Crystal	Space group	Functional	Result
ScPt₉Sb₂	P4/mmm	r²SCAN	number of electrons in occupied 5p states per Sb atom 3.0; occupied Sb 5p band center relative to the Fermi level -6.21 eV
Ti₆ZnBi	P-6m2	r²SCAN	unscreened Drude plasma frequency ħω_p 2.22 eV; lowest unscreened intraband plasma energy over electric-field directions 1.81 eV; lowest plasmon energy 16.70 eV; quasi-static Q_LSPR (−ε_1/ε_2) at 633 nm 0.04; absorptance averaged over the solar spectrum in the opaque limit 42 %; visible light transmittance of a 10 nm film 24 %
Fe₅IrSi₂	P-4m2	r²SCAN	local magnetic moment on Ir 0.18 Bohr magnetons; local magnetic moment on Si -0.07 Bohr magnetons
Mg₇In₂Al₂	C2/m	r²SCAN	mean atomic volume 22.1 Å3/atom
K3CeU2Te6	C2/m	r2SCAN+rVV10	density of states effective mass for electrons 5.4 m_e; N_c at room temperature 3.1e+20 per cm³; energy distance to the next-lowest conduction band with the same spin orientation 0.00 eV; m_h* 4.0 m_e; m*_DOS,h 4.6 m_e; 300 K effective density of valence-band states N_V 2.4e+20 per cm³
Ag₄AuAl	Cmmm	r²SCAN	EFG tensor eigenvalue V_zz for Al -0.16 ×10²¹ V/m²; aluminum electric field gradient (EFG) asymmetry parameter 0.37; absolute value of eQV_zz/h at the aluminum nucleus 0.565 MHz; Al NQR frequency ν_NQR (highest line) 0.165 MHz
Ag6BrCl5	P3m1	r2SCAN+rVV10	mean atomic volume 24.8 Å3/atom
SrCa₂IrO₆	P2₁/c	r²SCAN	magnetic moment per atom 0.00 Bohr magnetons per atom
Y₂Ga₆Al	P-3m1	r²SCAN	bulk elastic modulus 81 GPa
TaRu2P	Cmcm	r²SCAN	ρλ along the worst axis 33.8 ×10⁻¹⁶ Ω m²
YSc3Ni8	P3m1	r²SCAN	ρλ along the worst axis 28.0 ×10⁻¹⁶ Ω m²
IrSn₃S	C2/c	r²SCAN	avg. Bader charge (Ir) -1.27 e; avg. Bader charge (Sn) 0.77 e; avg. Bader charge (S) -1.06 e